{"formula": "BaSrZrTiO6", "sg": "F-43m", "xc": "r2SCAN", "remark": "doubtful: it includes the strain energy of another functional's geometry", "energy of mixing from BaSrTi2O6 and BaSrZr2O6 in the Fm-3m structure [meV/atom]": -2.403}